Relaxed structures from a DFT study of O on Sb's site at the Sb core of the 90° Shockley partial in AlSb (F-43m)

They can include metastable forms and reference structures, such as a clean host or a free molecule. Learned potentials proposed many of the starting structures, and made any amorphous part.

The defect in the dipole's cell (Al288OSb287, charge -2, net moment 1 μB), relaxed in r2SCAN:
576
Lattice="21.3824 -21.4636 0.0156 23.9224 21.4636 -0.0279 0 0 17.4789" pbc="T T T"
Sb 22.251 -18.34 0.031
Al 24.749 -17.434 0.027
Sb 24.641 -14.754 0.015
Sb 17.073 -14.75 0.024
Al 19.598 -13.852 0.022
Sb 11.958 -11.196 0.027
Sb 19.562 -11.17 0.015
Al 22.088 -10.278 0.01
Sb 22.124 -7.598 0.008
Al 9.37 -6.681 0.025
Al 17.091 -6.694 0.004
Al 24.65 -6.697 0.002
Sb 39.432 -4.065 0.048
Sb 9.275 -3.999 0.027
Sb 17.226 -4.015 -0.002
Sb 24.783 -4.019 0
Al 4.169 -3.13 0.026
Al 19.795 -3.122 0.003
Sb 20.181 -0.46 0.001
Sb 41.566 -0.464 0.025
Al 1.226 0.448 0.046
Al 22.719 0.455 -0.004
Sb 23.036 3.124 -0.003
Sb 38.62 3.09 0.032
Sb 15.638 3.27 -0.008
Al 25.581 4.024 0.002
Al 41.124 4.035 0.009
Al 18.128 4.097 0.001
Sb 33.342 6.6 0.027
Sb 25.694 6.703 0
Sb 18.198 6.755 0.002
Al 20.702 7.627 -0.003
Al 28.238 7.577 0.009
Al 35.874 7.55 0.013
Sb 20.72 10.295 0.003
Sb 28.269 10.263 0.004
Al 30.807 11.145 0.018
Al 15.705 11.163 0.012
Al 23.227 11.19 -0.002
Sb 15.669 13.826 0.046
Sb 30.773 13.838 0.004
Sb 23.18 13.865 -0.001
Al 18.156 14.735 0.013
Al 25.694 14.754 -0.002
Sb 25.576 17.431 -0.005
Al 20.517 18.329 0.01
Al 34.61 -2.738 0.075
O 34.758 -0.863 0.087
Sb 3.781 -0.46 0.107
Al 8.662 0.429 0.071
Al 39.016 0.421 0.087
Al 33.342 3.885 0.076
Al 15.098 0.68 0.321
Al 12.734 0.666 1.406
Al 34.675 -0.041 1.858
Sb 13.321 -3.898 2.024
Al 13.258 -6.606 2.123
Sb 31.735 -0.544 2.063
Al 26.546 0.44 2.133
Sb 34.667 2.777 2.144
Sb 11.943 3.178 2.059
Al 7.07 4.082 2.147
Al 14.387 4.162 2.148
Al 9.479 7.654 2.117
Sb 18.491 -18.323 2.221
Al 21 -17.424 2.217
Sb 20.875 -14.748 2.204
Sb 28.371 -14.717 2.172
Al 15.759 -13.894 2.209
Al 23.387 -13.854 2.198
Sb 15.753 -11.189 2.196
Sb 23.348 -11.177 2.19
Sb 30.832 -11.155 2.159
Al 10.696 -10.256 2.217
Al 18.291 -10.279 2.203
Al 25.857 -10.268 2.187
Al 33.345 -10.306 2.168
Sb 33.321 -7.654 2.168
Sb 18.333 -7.588 2.206
Sb 25.891 -7.597 2.18
Sb 10.706 -7.536 2.205
Al 20.878 -6.697 2.196
Al 28.406 -6.703 2.17
Al 35.77 -6.671 2.189
Sb 5.49 -4.008 2.219
Sb 21.018 -4.015 2.201
Sb 28.523 -4.036 2.165
Sb 35.697 -3.982 2.219
Al 15.968 -3.067 2.162
Al 23.569 -3.108 2.186
Al 31.035 -3.13 2.158
Al 38.177 -3.097 2.21
Sb 37.596 -0.482 2.159
Sb 23.957 -0.445 2.175
Al 19.048 0.45 2.216
Al 42.788 0.47 2.191
Sb 4.612 3.115 2.195
Sb 19.298 3.127 2.185
Sb 26.859 3.113 2.168
Al 37.195 3.878 2.183
Al 21.812 4.031 2.185
Al 29.453 3.953 2.175
Sb 37.15 6.602 2.187
Sb 21.927 6.708 2.182
Sb 29.521 6.652 2.18
Sb 14.451 6.805 2.179
Al 32.086 7.507 2.226
Al 16.958 7.638 2.186
Al 24.446 7.608 2.184
Sb 32.1 10.228 2.2
Sb 16.96 10.298 2.194
Sb 24.481 10.289 2.185
Al 19.461 11.182 2.186
Al 27.007 11.181 2.187
Sb 19.415 13.847 2.191
Sb 26.976 13.865 2.186
Al 21.909 14.75 2.186
Al 29.504 14.768 2.191
Sb 21.789 17.421 2.185
Al 24.279 18.327 2.18
Sb 23.929 21 2.192
Al 8.016 -3.049 2.252
Sb 16.552 -0.446 2.255
Al 5.101 0.455 2.267
Sb 7.705 -0.373 2.421
Sb 12.77 -0.405 3.939
Sb 14.503 -7.53 4.345
Sb 32.104 -4.194 4.348
Al 27.342 -3.111 4.35
Al 12.162 -3.005 4.268
Sb 27.788 -0.463 4.302
Sb 41.533 -0.446 4.343
Al 30.403 0.341 4.253
Al 38.955 0.444 4.269
Sb 15.555 3.118 4.31
Al 10.741 4.128 4.268
Sb 10.724 6.787 4.289
Sb 22.257 -18.337 4.402
Al 24.756 -17.434 4.397
Sb 17.077 -14.754 4.39
Sb 24.633 -14.761 4.383
Al 19.602 -13.857 4.388
Al 27.131 -13.858 4.372
Sb 11.96 -11.214 4.392
Sb 19.571 -11.176 4.38
Sb 27.082 -11.19 4.368
Al 22.097 -10.28 4.375
Al 29.584 -10.303 4.352
Al 14.482 -10.245 4.371
Sb 29.581 -7.652 4.359
Sb 22.14 -7.602 4.371
Al 32.09 -6.82 4.363
Al 17.067 -6.66 4.387
Al 24.664 -6.691 4.364
Al 9.45 -6.558 4.396
Sb 17.168 -3.969 4.395
Sb 24.808 -4.017 4.358
Sb 39.436 -4.05 4.371
Sb 9.479 -3.822 4.401
Al 4.141 -3.142 4.394
Al 19.761 -3.101 4.379
Sb 3.775 -0.468 4.391
Sb 20.161 -0.439 4.45
Al 15.273 0.429 4.411
Al 1.246 0.455 4.382
Al 22.728 0.454 4.381
Sb 30.728 3.021 4.353
Sb 23.053 3.125 4.363
Sb 38.576 3.111 4.375
Sb 8.246 3.258 4.364
Al 33.387 3.71 4.378
Al 18.055 4.022 4.36
Al 25.601 4.02 4.352
Al 41.1 4.029 4.369
Sb 33.37 6.486 4.38
Sb 18.165 6.7 4.365
Sb 25.711 6.706 4.359
Al 35.874 7.527 4.371
Al 20.674 7.594 4.364
Al 28.256 7.588 4.356
Al 13.215 7.67 4.355
Sb 13.202 10.321 4.354
Sb 20.703 10.268 4.365
Sb 28.296 10.285 4.364
Al 15.7 11.207 4.358
Al 23.211 11.172 4.369
Al 30.838 11.19 4.373
Sb 23.168 13.848 4.37
Sb 15.653 13.875 4.353
Sb 30.839 13.904 4.369
Al 18.151 14.749 4.363
Al 25.68 14.742 4.369
Sb 25.555 17.417 4.367
Al 20.518 18.348 4.358
Al 34.537 -3.213 4.504
Sb 34.244 -0.585 4.647
Al 8.82 0.664 4.707
Al 11.183 0.654 5.788
Sb 31.614 -0.582 6.428
Sb 11.915 3.17 6.434
Sb 30.83 -11.175 6.534
Al 28.389 -6.719 6.545
Al 13.252 -6.608 6.55
Sb 28.495 -4.056 6.546
Sb 21.03 -4.024 6.544
Sb 13.309 -3.896 6.542
Al 31.005 -3.163 6.519
Al 23.58 -3.114 6.537
Sb 23.983 -0.454 6.534
Sb 37.969 -0.488 6.536
Al 26.538 0.45 6.484
Al 42.787 0.462 6.527
Sb 26.856 3.121 6.532
Al 21.801 4.017 6.541
Al 29.438 3.979 6.513
Al 14.407 4.051 6.505
Sb 14.435 6.722 6.52
Sb 21.92 6.698 6.547
Sb 29.515 6.669 6.538
Al 32.085 7.499 6.541
Al 9.482 7.631 6.492
Al 16.932 7.622 6.539
Al 24.444 7.594 6.543
Sb 32.101 10.221 6.548
Sb 16.941 10.293 6.541
Al 19.452 11.165 6.544
Al 27.003 11.162 6.548
Sb 19.409 13.831 6.537
Al 29.491 14.737 6.55
Al 21.901 14.752 6.549
Sb 21.783 17.428 6.544
Sb 23.962 21.012 6.55
Sb 18.464 -18.332 6.589
Al 20.981 -17.436 6.587
Sb 20.866 -14.757 6.578
Sb 28.364 -14.718 6.573
Al 15.789 -13.858 6.572
Al 23.38 -13.864 6.571
Sb 15.767 -11.164 6.553
Sb 23.338 -11.185 6.564
Al 10.696 -10.264 6.573
Al 18.305 -10.274 6.562
Al 25.847 -10.278 6.551
Al 33.336 -10.305 6.56
Sb 33.328 -7.659 6.561
Sb 18.347 -7.591 6.554
Sb 25.876 -7.607 6.553
Sb 10.704 -7.545 6.575
Al 35.826 -6.794 6.602
Al 20.889 -6.701 6.552
Sb 35.79 -4.152 6.643
Sb 5.463 -4.046 6.569
Al 38.218 -3.163 6.57
Al 7.975 -3.075 6.568
Al 15.922 -3.034 6.601
Al 4.883 0.441 6.623
Al 18.835 0.46 6.616
Sb 4.601 3.121 6.572
Sb 19.271 3.123 6.55
Al 37.269 3.975 6.583
Al 7.071 4.084 6.577
Sb 37.189 6.67 6.564
Sb 24.476 10.275 6.55
Sb 26.963 13.844 6.551
Al 24.278 18.333 6.551
Sb 7.373 -0.452 6.665
Sb 34.748 2.996 6.659
Sb 16.222 -0.361 6.769
Al 35.443 0.376 6.828
Sb 11.15 -0.435 8.303
Al 11.79 -3.037 8.63
Al 30.301 0.406 8.56
Al 10.752 4.104 8.633
Al 27.12 -13.821 8.745
Sb 27.086 -11.157 8.739
Al 14.492 -10.275 8.742
Al 22.086 -10.281 8.748
Al 29.597 -10.281 8.719
Sb 14.536 -7.578 8.712
Sb 22.121 -7.601 8.746
Sb 29.613 -7.618 8.728
Al 32.124 -6.751 8.744
Al 17.09 -6.694 8.741
Al 24.646 -6.7 8.736
Sb 32.171 -4.089 8.733
Sb 39.458 -4.117 8.735
Sb 17.225 -4.014 8.733
Sb 24.776 -4.023 8.734
Al 19.793 -3.122 8.732
Al 27.305 -3.113 8.714
Sb 20.181 -0.459 8.723
Sb 27.711 -0.455 8.687
Sb 41.651 -0.468 8.746
Al 39.14 0.436 8.701
Al 22.719 0.457 8.696
Sb 8.309 3.116 8.729
Sb 23.042 3.125 8.726
Sb 30.69 3.072 8.708
Sb 15.637 3.272 8.727
Al 25.592 4.019 8.715
Al 18.126 4.107 8.734
Sb 25.701 6.699 8.729
Sb 10.714 6.758 8.673
Sb 18.19 6.77 8.732
Al 35.871 7.548 8.745
Al 13.219 7.612 8.707
Al 20.7 7.63 8.732
Al 28.247 7.571 8.727
Sb 13.209 10.262 8.71
Sb 20.712 10.298 8.735
Sb 28.271 10.257 8.736
Al 15.71 11.144 8.747
Al 30.816 11.121 8.743
Al 23.222 11.188 8.734
Sb 30.776 13.82 8.738
Sb 23.171 13.864 8.737
Al 18.168 14.69 8.732
Al 25.687 14.751 8.737
Sb 25.569 17.429 8.738
Al 20.53 18.315 8.742
Sb 22.243 -18.345 8.776
Al 24.741 -17.441 8.769
Sb 17.068 -14.752 8.765
Sb 24.632 -14.762 8.757
Al 19.595 -13.856 8.763
Sb 11.956 -11.198 8.767
Sb 19.56 -11.173 8.755
Al 9.369 -6.686 8.763
Sb 9.273 -4.003 8.767
Al 4.164 -3.133 8.768
Al 1.219 0.444 8.808
Al 8.658 0.425 8.812
Sb 38.584 3.082 8.775
Al 33.306 3.883 8.786
Al 41.102 4.03 8.758
Sb 33.335 6.597 8.758
Sb 15.676 13.798 8.777
Al 34.684 -3.278 8.892
Sb 3.774 -0.464 8.858
Al 15.101 0.681 9.056
Sb 35.194 -0.674 9.358
Al 12.737 0.664 10.144
Sb 37.807 -0.652 10.739
Sb 13.322 -3.899 10.762
Sb 31.303 -0.505 10.842
Sb 11.945 3.175 10.798
Sb 20.865 -14.757 10.947
Sb 28.365 -14.729 10.911
Al 15.745 -13.904 10.949
Al 23.379 -13.862 10.939
Sb 15.744 -11.198 10.937
Sb 23.337 -11.186 10.931
Sb 30.823 -11.181 10.898
Al 33.342 -10.356 10.909
Al 18.283 -10.287 10.942
Al 25.846 -10.279 10.927
Sb 33.327 -7.716 10.908
Sb 18.324 -7.596 10.944
Sb 25.872 -7.608 10.92
Sb 10.706 -7.54 10.945
Al 20.868 -6.704 10.932
Al 28.386 -6.721 10.909
Al 13.258 -6.608 10.863
Sb 21 -4.022 10.935
Sb 28.482 -4.048 10.902
Al 38.232 -3.283 10.936
Al 30.999 -3.182 10.915
Al 15.969 -3.066 10.899
Al 23.545 -3.115 10.913
Sb 23.88 -0.446 10.911
Al 19.056 0.452 10.947
Al 26.433 0.463 10.851
Sb 4.609 3.108 10.934
Sb 19.3 3.131 10.917
Sb 26.837 3.124 10.908
Al 21.816 4.03 10.917
Al 29.426 3.982 10.905
Al 7.068 4.072 10.886
Al 14.389 4.159 10.887
Sb 37.129 6.592 10.932
Sb 21.926 6.709 10.918
Sb 29.509 6.671 10.921
Sb 14.451 6.802 10.918
Al 9.474 7.633 10.857
Al 16.958 7.637 10.928
Al 24.449 7.604 10.916
Sb 32.1 10.222 10.943
Sb 16.956 10.297 10.944
Sb 24.479 10.286 10.92
Al 19.461 11.173 10.928
Al 27.007 11.175 10.921
Sb 19.411 13.839 10.935
Sb 26.973 13.86 10.924
Al 21.905 14.745 10.93
Al 29.504 14.76 10.924
Sb 21.783 17.417 10.932
Al 24.273 18.324 10.926
Sb 18.474 -18.333 10.967
Al 20.989 -17.432 10.962
Al 10.695 -10.26 10.958
Al 35.819 -6.852 11.012
Sb 5.489 -4.015 10.957
Al 8.014 -3.053 10.991
Sb 16.558 -0.444 10.99
Al 5.097 0.449 11.014
Al 42.749 0.459 10.97
Sb 34.532 3.006 11.049
Al 37.175 3.867 10.953
Al 32.08 7.499 10.969
Sb 23.903 20.995 10.956
Sb 35.774 -4.212 11.104
Sb 7.701 -0.377 11.164
Al 33.771 0.426 11.318
Sb 12.779 -0.406 12.678
Al 12.165 -3.005 13.007
Al 30.075 0.447 12.972
Al 10.741 4.122 13.009
Sb 10.723 6.779 13.032
Sb 22.258 -18.343 13.14
Al 24.756 -17.44 13.135
Sb 17.053 -14.778 13.131
Sb 24.627 -14.768 13.123
Al 19.584 -13.875 13.13
Al 27.126 -13.87 13.111
Sb 11.955 -11.218 13.137
Sb 19.556 -11.192 13.121
Sb 27.07 -11.205 13.107
Al 14.478 -10.25 13.114
Al 22.083 -10.294 13.116
Al 29.574 -10.33 13.089
Sb 29.559 -7.681 13.093
Sb 22.12 -7.615 13.11
Sb 14.5 -7.534 13.085
Al 32.078 -6.9 13.09
Al 17.063 -6.664 13.127
Al 24.641 -6.706 13.103
Al 9.451 -6.558 13.134
Sb 32.063 -4.276 13.078
Sb 17.164 -3.972 13.135
Sb 24.761 -4.032 13.095
Sb 9.481 -3.822 13.139
Al 4.139 -3.146 13.133
Al 19.755 -3.104 13.12
Al 27.283 -3.131 13.079
Sb 3.765 -0.473 13.138
Sb 27.568 -0.46 13.063
Sb 41.409 -0.464 13.095
Al 1.231 0.448 13.136
Al 38.777 0.414 13.094
Al 22.705 0.458 13.139
Sb 15.558 3.118 13.051
Sb 23.044 3.127 13.106
Sb 30.659 3.071 13.124
Sb 38.536 3.085 13.136
Sb 8.247 3.254 13.103
Al 18.06 4.019 13.099
Al 25.589 4.027 13.098
Al 41.081 4.003 13.114
Sb 18.167 6.697 13.107
Sb 25.706 6.711 13.102
Al 35.863 7.522 13.13
Al 20.677 7.593 13.106
Al 28.25 7.594 13.106
Al 13.216 7.654 13.1
Sb 13.204 10.301 13.103
Sb 20.702 10.269 13.112
Sb 28.292 10.289 13.106
Al 15.711 11.159 13.143
Al 23.212 11.169 13.109
Al 30.835 11.194 13.113
Sb 23.166 13.846 13.113
Sb 30.839 13.906 13.106
Al 18.162 14.713 13.129
Al 25.679 14.738 13.108
Sb 25.552 17.415 13.11
Al 20.517 18.34 13.111
Sb 39.451 -4.087 13.156
Sb 20.146 -0.44 13.195
Al 15.282 0.429 13.15
Sb 33.332 6.55 13.193
Sb 15.675 13.815 13.195
Al 34.486 -3.318 13.273
Al 33.31 3.811 13.292
Al 8.826 0.661 13.444
Sb 33.965 -0.717 13.817
Al 11.189 0.653 14.525
Sb 31.321 -0.684 15.018
Al 30.923 -3.309 15.245
Sb 11.917 3.17 15.176
Al 14.409 4.048 15.248
Al 9.484 7.633 15.233
Sb 18.468 -18.34 15.322
Al 20.985 -17.442 15.321
Sb 20.86 -14.764 15.316
Sb 28.366 -14.717 15.313
Al 15.765 -13.889 15.316
Al 23.375 -13.871 15.31
Sb 15.754 -11.188 15.293
Sb 23.329 -11.195 15.304
Sb 30.832 -11.171 15.275
Al 10.695 -10.257 15.317
Al 18.292 -10.288 15.303
Al 25.838 -10.294 15.291
Al 33.341 -10.31 15.303
Sb 33.326 -7.661 15.303
Sb 18.338 -7.602 15.294
Sb 25.852 -7.627 15.291
Sb 10.705 -7.54 15.315
Al 28.364 -6.758 15.281
Al 20.88 -6.708 15.296
Al 13.254 -6.606 15.29
Sb 28.413 -4.1 15.273
Sb 5.466 -4.044 15.306
Sb 21.019 -4.029 15.289
Sb 13.311 -3.895 15.282
Al 38.208 -3.176 15.336
Al 7.978 -3.074 15.306
Al 23.566 -3.119 15.29
Al 15.924 -3.035 15.344
Sb 23.948 -0.456 15.307
Al 42.712 0.446 15.28
Al 26.485 0.467 15.297
Sb 4.606 3.122 15.309
Sb 19.271 3.119 15.293
Sb 26.828 3.132 15.292
Al 21.799 4.016 15.288
Al 29.402 3.995 15.303
Al 7.074 4.085 15.315
Sb 37.159 6.619 15.311
Sb 14.437 6.718 15.268
Sb 21.92 6.697 15.29
Sb 29.501 6.684 15.299
Al 16.94 7.601 15.292
Al 24.442 7.595 15.289
Al 32.059 7.551 15.333
Sb 16.956 10.266 15.314
Sb 24.477 10.275 15.292
Sb 32.089 10.259 15.306
Al 19.456 11.166 15.299
Al 27.003 11.163 15.292
Sb 19.413 13.835 15.312
Sb 26.965 13.845 15.29
Al 29.492 14.74 15.288
Al 21.905 14.754 15.296
Sb 21.781 17.432 15.298
Al 24.276 18.335 15.295
Sb 23.913 21.011 15.291
Al 35.798 -6.737 15.389
Sb 7.381 -0.451 15.402
Sb 37.795 -0.524 15.397
Al 4.892 0.443 15.357
Al 18.835 0.458 15.368
Al 37.219 3.906 15.363
Sb 35.743 -4.058 15.473
Sb 16.222 -0.361 15.513
Sb 34.718 2.816 15.505
Al 35.235 0.07 16.029
Sb 11.153 -0.433 17.04
Sb 32.227 -3.997 17.443
Al 11.792 -3.035 17.37
Sb 27.816 -0.464 17.41
Al 30.452 0.377 17.413
Sb 30.723 3.061 17.448
Al 10.753 4.109 17.373
Sb 10.716 6.765 17.415
Al 27.128 -13.808 17.483
Sb 27.101 -11.141 17.477
Al 14.493 -10.275 17.482
Al 29.613 -10.25 17.457
Sb 14.537 -7.578 17.452
Sb 29.64 -7.579 17.462
Al 32.154 -6.681 17.468
Al 27.317 -3.114 17.473
Sb 8.311 3.121 17.469
Al 13.22 7.621 17.45
Sb 13.208 10.274 17.458
